Computed values

bare Ru(0001), reaction TiCl4 → TiCl3* + Cl* at a full inhibitor layer of bis(dimethylamino)dimethylsilane (bound by SiMe2(NMe2)2 → SiC6H17N2* + ½ H2; 1.9 per nm²), less one molecule per cell,, 1.57 nm² cell
functional: r²SCAN+rVV10
q_B(reacting Ru, TS) from Bader charge analysis: 0.06 e
q_B(reacting Ti, TS) from Bader charge analysis: 1.68 e
q_B(reacting Cl, TS) from Bader charge analysis: -0.59 e